## m-HfO2, Sr incorporated on the Hf sublattice next to W incorporated on the Hf sublattice, charge -2, spin 1, about C1 symmetry, nucleus: W with 7 O at 1.95 to 2.24 Å, part of the defect and with the most spin
DD-PBE0 on HSE06 geometries results
remark: transition-metal guests' couplings missed their lab check; much of the isotropic part may be the PAW potential's error; the PAW potential made test molecules' isotropic parts too large; the orbital term is left out, and may be large; the isotropic part lacks core polarization
A_iso(¹⁸³W): -196 MHz